Crystal & Space group & Theory & Mean distance from Ge to its 14 nearest neighbours [Å] \\
\hline
Ru4Al3Ge3 & Cmmm, orthorhombic & r²SCAN & 2.798 \\
Ru4AlGe5 & Amm2, orthorhombic & r²SCAN & 2.832 \\